First-principles data

Q: What does transition-state theory with Eckart tunneling on PBE0-D3(BJ)//ωB97X-D3(BJ) give for the gas-phase oxidative addition Rh(C2H4)2(acac) + HCl → RhH(C2H4)2(acac)Cl (acac: acetylacetonate) (remark: the same calculation in ωB97M-V missed its lab check on rates; may be far slower at low pressure)?
A: The log10 k at 100 °C (high-pressure limit, k in cm³ molecule⁻¹ s⁻¹) is -21.1, the log10 k at 200 °C (high-pressure limit, k in cm³ molecule⁻¹ s⁻¹) is -19.3, the log10 k at 300 °C (high-pressure limit, k in cm³ molecule⁻¹ s⁻¹) is -18.2 and the log10 k at 400 °C (high-pressure limit, k in cm³ molecule⁻¹ s⁻¹) is -17.4.

Task: estimate the transition-state theory with Eckart tunneling on PBE0-D3(BJ)//ωB97X-D3(BJ) result for the protonolysis reaction AlH(CH3)2(g) + CH3OH(g) → Al(CH3O)(CH3)2(g) + H2(g) (remark: the same calculation in ωB97M-V missed its lab check on rates; overstated, as the saddle lies below the reactants).
Answer: log10 k at 100 °C (high-pressure limit, k in cm³ molecule⁻¹ s⁻¹) -9.5, log10 k at 200 °C (high-pressure limit, k in cm³ molecule⁻¹ s⁻¹) -10.1, log10 k at 300 °C (high-pressure limit, k in cm³ molecule⁻¹ s⁻¹) -10.7 and log10 k at 400 °C (high-pressure limit, k in cm³ molecule⁻¹ s⁻¹) -11.2